Computed values

At the BEEF-vdW on rescaled rev-vdW-DF2 geometries level, F diffusion toward the bulk at the Ir(111) surface (the most weakly bound atom of an adsorbed layer of 5.2 F atoms/nm² (3 per cell), with the others left on the surface, from its most stable site on the surface to that 2.15 to 4.3 Å deep) (remark: not checked against measurements; metastable, as a structure with another adatom moved lies lower; the saddle leads to a state with a displaced host atom; the saddle leads to a state with another adatom moved) shows an overall activation energy (no ZPE) of 6.40 eV.
At the r2SCAN+rVV10 on r2SCAN geometries level, decohesion at a (100) layer of iron atoms substituting for titanium in TiN (Fm$\bar{3}$m) (2.79 Fe/nm² (1 per 4 in-plane primitive cells), charge-neutral cell, cleaved between planes 2.12 Å apart, Ti and N in the outermost layer of both faces) (remark: not checked against measurements) shows a W$_{sep}$(with Fe) − W$_{sep}$(pure) per Fe atom for rigid cleavage of -0.23 eV, a maximum traction under rigid separation (estimated at the r2SCAN peak-traction opening) of 32.8 GPa and a relative change in peak traction compared with the pure crystal, estimated at the r2SCAN peak opening of -3.4 %.
At the DFT (LDA) level, ZrO$_{2}$:(Y,H) in the polar Pca2₁ phase, 6.25% cation-site Y and 3.12% anion-site H (stress-free, single Zr$_{30}$Y$_{2}$O$_{62}$H$_{2}$ special quasirandom structure, lowest-barrier path found without constraints for polarization reversal in 32 formula units) (remark: not checked against measurements; its saddle is one of uniform reversal) shows a polarization switching barrier of 33.6 meV per formula unit.
At the RPBE on r2SCAN geometries level, Mn diffusing by the vacancy mechanism in Al$_{2}$Pt (Fm$\bar{3}$m) (substitutional on the Al site, paired with V_Al) (remark: not checked against measurements; activation energies built on it missed their lab check) shows a 3D migration barrier of 0.87 eV and an energy of the highest solute–vacancy exchange transition state above the lowest-energy solute–vacancy pair of 0.63 eV.
According to DFT-HSE06, As on N's site next to Ca on Ga's site in wurtzite GaN (P63mc) (charge 0, spin 1/2, about C3v symmetry, nucleus: Ga with 4 N at 1.94 to 1.95 Å, 4.52 Å from the atom with the most spin, mean of 6 alike) (remark: the isotropic part lacks core polarization) has a Fermi contact term for ⁶⁹Ga of -5.74 MHz and a ⁶⁹Ga anisotropic hyperfine parameter b (A∥ = a + 2b) of 1.11 MHz.
According to harmonic transition-state theory on optB88-vdW//rev-vdW-DF2, the elementary step CHCHCHCCHCH* + * → CHCHCCHCCH* + H* on Rh(100) (remark: the same calculation in rev-vdW-DF2 missed its lab check on barriers) has a log10(k$_{1}$/s⁻¹), forward step, T = 200 °C of 7.1, a log10(k$_{1}$/s⁻¹), forward step, T = 300 °C of 8.1, a log10(k$_{1}$/s⁻¹), forward step, T = 400 °C of 8.9 and a log₁₀(k_−1/s⁻¹), reverse step, per site with θ = 1 for each reacting adsorbate, T = 300 °C of 5.1.
At the DFT-HSE06 level, a near-interface V_As in a pseudomorphic Al$_{0.25}$Ga$_{0.75}$As/GaAs(001) heterostructure (2.1 Å from interface 1 on the Al$_{0.25}$Ga$_{0.75}$As side, at a site with 1 Al and 3 Ga nearest neighbours) (remark: one site in one model; this method missed its lab check) shows an A$_{iso}$(69Ga) of the atom with the highest spin population, q = -2 of 1437.0 MHz.
At the PBEsol on r2SCAN geometries level, W diffusing by the vacancy mechanism in AlOs (Pm$\bar{3}$m) (starting from W_Os + V_Os, lowest-energy pair with W moved to the Al site) (remark: the same calculation in r2SCAN missed its lab check; may not be converged with the cell's size; an upper bound) shows an activation energy of diffusion at a fixed vacancy concentration of 2.70 eV.
According to DFT-r2SCAN, an In atom (bonded to 5 O at 2.02 to 2.38 Å) in amorphous In-Ga-Zn oxide (In:Ga:Zn = 3:2:1) (defect-free, quenched sample 7) (remark: such values missed their lab check, which had only other elements; a learned potential made the glass) has a ¹¹⁵In quadrupolar coupling constant C_Q of 214 MHz and a η (EFG) of 0.71.
At the PBEsol ΔSCF on r2SCAN+rVV10 geometries level, a C atom (in a molecule with no bond to the surface; bonded to H and 2 C; one of 6 alike) of intact adsorbed benzene on bare Cu(111) slab (surface coverage 1.14 nm⁻²) (remark: its lab check passed, but had no case like this; a charge-transfer final state, so the main line may lie higher) shows a binding energy of the C 1s photoemission line (zero at the Fermi level, calibrated using one measured line) of 284.43 eV.
At the HISS level, interstitial H near the interface of HfO2 on GaN(0001) (0.1 Å into the GaN from interface 2, the N face, (000-1), of GaN against HfO2, bonded to 1 N at charge +1, bonded to 3 Hf at charge -1) (remark: one site in one model; includes a wider rearrangement of the stack; the H stays a proton, with its electrons on the stack's own atoms; not converged with the cell's size; the same calculation in HSE06 missed its lab check) shows a disproportionation energy U_eff for 2 D^q → D^(q+1) + D^(q−1), q = 0 of -3.19 eV.
At the detailed balance with unit sticking on r2SCAN+rVV10//rev-vdW-DF2 level, CH3CCH adsorbed on Al/Cu-terminated θ-CuAl2(101) (remark: the same calculation in rev-vdW-DF2 missed its lab check on binding energies) shows a desorption rate constant at 200 °C, log10(k/s⁻¹) of -4.7, a desorption rate constant at 300 °C, log10(k/s⁻¹) of -0.9 and a desorption rate constant at 400 °C, log10(k/s⁻¹) of 1.8.